First-principles data

formula, symmetry, system, functional, result
ordered Hf₀.₅Zr₀.₅O₂, "P1̄, #2", "point defect Br_O, ordered alloy, Wyckoff position 2i with 1 Hf, 2 Zr and 1 O neighbors at an average distance of 2.20 Å", HSE06, Br–Hf nearest-neighbour bond length for charge +1 2.49 Å; Br dopant offset from the lattice site at q = +1 0.81 Å; Br–Zr nearest-neighbour bond length for charge 0 2.49 Å; Br dopant offset from the lattice site at q = 0 0.84 Å
monoclinic HfO2, P21/c, "Br on O's site, on the 4e site with 3 Hf + 1 O neighbours at a mean 2.19 Å", DD-RSH-CAM, Br–Hf nearest-neighbour bond length for charge +1 2.49 Å; Br dopant offset from the lattice site at q = +1 0.80 Å; Br–Hf nearest-neighbour bond length for charge 0 2.50 Å; Br dopant offset from the lattice site at q = 0 0.79 Å; Br–Hf nearest-neighbour bond length for charge -1 2.44 Å; Br dopant offset from the lattice site at q = -1 1.13 Å